DFT results

r²SCAN on HSE06 geometries run on wurtzite GaN in P6₃mc, fluorine substituting for nitrogen neighboring magnesium substituting for gallium, charge 0, spin 1/2, about C1 symmetry, nucleus: F with 1 Mg at 1.99 Å and 2 Ga at 2.02 to 2.03 Å, part of the defect, 2.69 Å from the atom with the most spin (remark: this charge is never the stable one; in a test radical the isotropic part was over 25% off the all-electron value) finished: isotropic ¹⁹F hyperfine coupling a = 1131 MHz, axial ¹⁹F hyperfine coupling b (A∥ = a + 2b) = 94.1 MHz